First-principles data

DFT (r2SCAN) run on orthorhombic ScTaO4 (space group No. 36) (remark: doubtful) finished: hole effective mass m_h* harmonically averaged over directions = 1.692 m_0
vdW-DF2 run on Sc2O3 (space group R-3c), (0001) surface, 7.1 Å film finished: ionization potential = 8.6 eV